crystal & method & remark & result \\
\hline
Ti$_{5}$Si$_{3}$ (10-10) on a triclinic HfZrO$_{4}$ (001) [baddeleyite (001)] substrate & r2SCAN+rVV10 & - & shortest distance across 1.87 Å; interface dipole 0.03 eV \\
LaPt$_{5}$–6H-SiC (0001) interface & r²SCAN & - & interface energy 0.12 J/m² \\
MgRh on 3C-SiC(001) & r²SCAN & - & interface energy 0.53 J/m² \\
I-42d MgSiAs2(100) on Fm-3m HfO2(111) & r2SCAN+rVV10 & - & work of separation 1.05 J/m²; shortest distance across 1.63 Å; interface dipole 1.12 eV \\
InGaAs$_{2}$ (100) [zincblende (110)]/As$_{2}$Te$_{3}$ (201) heterointerface & r2SCAN+rVV10 with HSE06 band edges & - & valence offset (film less substrate) 0.33 eV; conduction offset (film less substrate) 0.22 eV \\
NbCrN on Ge(110) & r2SCAN with HSE06 band edges & this method failed its lab check & electron barrier 0.50 eV; hole barrier 0.15 eV \\
CaAg on c-BN(110) & r²SCAN & - & interface energy 2.92 J/m² \\
P-3m1 Sb2Te(0001) on P63mc ZnS(0001)A [4H polytype] & r2SCAN+rVV10 with HSE06 band edges & this method failed a lab check: a barrier's change between two metals on one substrate & electron barrier 1.42 eV; hole barrier 2.02 eV \\
LaTe (100) on a cubic GeTe (100) substrate & r2SCAN+rVV10 & this method failed a lab check: work of separation & work of separation 0.84 J/m² \\
PtBi–GaN (000-1) interface & r²SCAN & - & interface energy 1.66 J/m² \\
InAs/AlAsSb (Sb fraction 0.8125) heterostructure, strained to InAs (110) & HSE06 with spin–orbit coupling & - & electron barrier from the first layer into the second 1.319 eV; hole barrier from the first layer into the second -0.123 eV; theoretical first layer's gap 0.300 eV; theoretical second layer's gap 1.496 eV \\
Y$_{2}$SiO$_{5}$ (001)/Fe (110) interface & r2SCAN+rVV10 & - & spacing 1.56 Å \\
InSe (0001) (P6$_{3}$/mmc) on a Pb$_{3}$O$_{4}$ (110) substrate & r2SCAN+rVV10 & - & work of separation 0.25 J/m²; shortest distance across 3.13 Å; interface dipole 0.07 eV \\
SrY$_{2}$O$_{4}$ (001) on a ThCu$_{2}$P$_{2}$ (0001) substrate & r2SCAN+rVV10 & - & work of separation 0.92 J/m²; shortest distance across 2.02 Å; interface dipole -0.72 eV \\
monolayer arsenene on Co(0001) & r2SCAN+rVV10 with HSE06 band edges & this method failed a lab check: a barrier's change between two contacts, against spectra & electron barrier 0.746 eV; hole barrier 1.359 eV \\
Pm-3m TiRu(111) on Cm AlGa3N4(010) [wurtzite (11-20)] & r2SCAN+rVV10 & - & shortest distance across 1.90 Å; interface dipole -0.88 eV \\
2D heterostructure PtTeS/PtTe$_{2}$ & r2SCAN+rVV10 with HSE06 band edges & unreliable, as it has next to no gap & electron barrier from the lower sheet into the upper -0.740 eV \\
a-Sr$_{0.7}$Al$_{0.3}$O$_{1.15}$/4H-SiC heterojunction & dielectric-dependent PBE0 & a learned potential made the glass & theoretical insulator gap 5.283 eV \\
Y$_{2}$Ti$_{2}$O$_{7}$ (110)/ScAlN$_{2}$ (110) [wurtzite (10-10)] heterointerface & r2SCAN+rVV10 with HSE06 band edges & - & valence offset (film less substrate) -1.67 eV; conduction offset (film less substrate) -1.37 eV \\
TbAs (100)/ScAlN$_{2}$ (110) [wurtzite (10-10)] & r2SCAN+rVV10 with HSE06 band edges & this method failed a lab check: a barrier's change between two metals on one substrate; 4f levels left out & electron barrier 2.05 eV; hole barrier 2.16 eV \\
CuAu$_{3}$ (110) on a Na$_{2}$S (111) substrate & r2SCAN+rVV10 & - & shortest distance across 2.42 Å; interface dipole 2.59 eV \\
Fe$_{2}$O$_{3}$ (01-12) on a Zn$_{2}$PN$_{3}$ (100) substrate & r2SCAN+rVV10 & - & work of separation 2.30 J/m²; shortest distance across 1.95 Å; interface dipole 0.71 eV \\
TiPtGe (110) on a SrO$_{2}$ (001) substrate & r2SCAN+rVV10 & - & work of separation 4.88 J/m²; shortest distance across 1.79 Å; interface dipole 1.14 eV \\
AuZn (110)/monoclinic Ga$_{2}$O$_{3}$ (100) & r2SCAN+rVV10 with HSE06 band edges & this method failed a lab check: a barrier's change between two metals on one substrate & electron barrier 0.42 eV; hole barrier 3.75 eV \\
Ni$_{4}$B$_{3}$–Si (001) interface & r2SCAN with HSE06 band edges & this method failed its lab check & electron barrier 0.58 eV; hole barrier 0.54 eV \\
P63/mmc V2AlC(0001) on Pnnm NiSb2(010) & r2SCAN+rVV10 & - & work of separation 2.81 J/m²; shortest distance across 2.51 Å; contact potential 0.15 eV \\
LaScO$_{3}$ (001)/NiFe$_{2}$O$_{4}$ (100) [spinel (110)] heterointerface & r2SCAN+rVV10 with HSE06 band edges & - & valence offset (film less substrate) -1.18 eV; conduction offset (film less substrate) 2.14 eV \\
P-4m2 InGaAs2(100) [zincblende (110)] on I-42d CuInSe2(110) & r2SCAN+rVV10 with HSE06 band edges & not checked against measurements & valence offset (film less substrate) 0.35 eV; conduction offset (film less substrate) 0.16 eV \\
SrHg (110) on an IrO$_{2}$ (100) substrate & r2SCAN+rVV10 & - & work of separation 2.84 J/m²; shortest distance across 2.36 Å; contact potential -3.23 eV \\
diamond-structured C (001)/AgMg (110) interface & r2SCAN+rVV10 & this method failed its lab check & work of separation 2.40 J/m²; work of adhesion (at most twice the metal's surface energy) 2.18 J/m²; contact angle 0 degrees \\
Pbcn Mo2C(010) on Fd-3m YIr2(111) & r2SCAN+rVV10 & - & work of separation 4.12 J/m²; shortest distance across 2.07 Å; contact potential 0.21 eV \\
β-(Al$_{0.25}$Ga$_{0.75}$)$_{2}$O$_{3}$/β-Al$_{1.25}$In$_{0.25}$Ga$_{0.5}$O$_{3}$ heterostructure, strained to β-Ga$_{2}$O$_{3}$ (001) & a dielectric-dependent hybrid with spin–orbit coupling & - & electron barrier from the first layer into the second 0.285 eV; theoretical first layer's gap 5.391 eV; theoretical second layer's gap 5.923 eV \\